| Formula | Space group | System | Method | Remark | WF [eV] |
|---|---|---|---|---|---|
| CaAuAs | P-6m2 | (11-20) surface, 15.2 Å film | rev-vdW-DF2 | - | 4.1 |
| Rh₃Pd (110) surface | P4/mmm | film 5.7 angstroms in thickness | HISS | - | 4.9 |
| Sn4Bi2P | R-3m | (10-11) surface, 7.4 Å film | HSE06 hybrid DFT | - | 4.2 |
| BaMnN3 | - | (100) film, about 8 Å thick (on the ordered crystal's own axes), with Re for the outermost Mn | HISS | - | 4.0 |
| BaAuAgGe₂ (100) surface | I4̄m2 | film 6.9 angstroms in thickness | HSE06 hybrid DFT | - | 3.7 |
| Ag₃Al (100) surface | C2/m | film 4.0 angstroms in thickness | DFT-LDA | doubtful | 4.7 |
| W₄SnS₁₀ | Cm | 2D sheet, thickness of 2 layers | rev-vdW-DF2 | - | 5.6 |
| MnPt₂Zn₈ (001) surface | Immm | film 10.5 angstroms in thickness | HISS | not the ground state | 4.4 |
| Hf₂Nb₂C₃ (001) surface | C2/m | film 16.0 angstroms in thickness | r²SCAN+SOC | - | 3.6 |
| Sc₂ZrO (101̄0) surface | P6₃/mmc | film 8.2 angstroms in thickness | vdW-DF3-opt1 | - | 3.1 |
| Pd₃Te | - | (110)-oriented film, thickness of about 14 Å, with substitution of the outermost Pd by Pt | DFT (PBEsol) | doubtful: the cells may differ in a second way, such as a distortion that only some of them made, so their differences needn't come from the stated change | 4.6 |
| MoCoNi₂ (001) surface | Cmcm | film 4.1 angstroms in thickness | r²SCAN+rVV10 | - | 5.2 |
| ZnVO₃ (001) surface | Pnma | film 5.0 angstroms in thickness | AM05 | - | 4.2 |
| V2Se3 | C2/m | sheet, 2 layers | r²SCAN+D3(BJ) | doubtful: the smearing may have much effect on the result | 5.1 |
| YNbSi (100) surface | I4/mmm | film 5.9 angstroms in thickness | r2SCAN meta-GGA | - | 3.7 |
| tetragonal pentavanadium trisilicide (101) surface | - | film 8.4 angstroms in thickness | r2SCAN meta-GGA | - | 4.4 |
| HfZr₂TiN₄ (110) surface | P4mm | film 11.2 angstroms in thickness | HSE06 hybrid DFT | - | 2.1 |
| CrB-type yttrium monosilicide (001) surface | Cmcm | film 22.8 angstroms in thickness | DFT (PBEsol) | - | 3.2 |
| Zr₂PtNi₂ (100) surface | P4/mbm | film 6.9 angstroms in thickness | HSE06 hybrid DFT | - | 3.5 |
| Ru₂Rh (101̄0) surface | P3̄m1 | film 9.3 angstroms in thickness | DFT-LDA | - | 5.0 |
| WMo₆ (001) surface | I4/mmm | film 11.0 angstroms in thickness | DFT (PBEsol) | - | 4.0 |
| Ba2CaAu | R3m | (11-20) surface, 6.7 Å film | r2SCAN meta-GGA | - | 2.5 |
| YSc₂Pd₄In (101̄0) surface | R3̄m | film 5.4 angstroms in thickness | HSE06 hybrid DFT | - | 3.4 |
| CaNi₂Ga₂ (100) surface | P4/nmm | film 8.2 angstroms in thickness | mBEEF | - | 4.0 |
| Ga₂PAs | - | (0001)-oriented film, thickness of about 13 Å, with substitution of the outermost Ga by Al | HSE06 hybrid DFT | doubtful: this k-mesh is coarse for a metal | 3.9 |
| Zr₂Pt₂Ga (100) surface | C2/c | film 13.3 angstroms in thickness | DFT (PBEsol) | - | 3.9 |
| Ta₅Pd (110) surface | P4/mmm | film 4.6 angstroms in thickness | r²SCAN+SOC | - | 4.6 |
| La₂NiGa₆ (111) surface | Fm3̄m | film 10.2 angstroms in thickness | HSE06 hybrid DFT | - | 3.8 |
| Y₅NiAu₄ (101) surface | P4/mmm | film 6.9 angstroms in thickness | AM05 | - | 2.6 |
| TiNb₇ (100) surface | I4/mmm | film 9.2 angstroms in thickness | HSEsol | - | 4.8 |
| W₃MoS₄Te₄ | - | substitutional Cl impurity at the S site (site 2 of 2) in a sheet, 1 out of 12 | DFT (PBEsol) | doubtful | 3.8 |
| CoCu2Al | C2/m | (010) surface, 6.7 Å film | HSE06 hybrid DFT | - | 4.1 |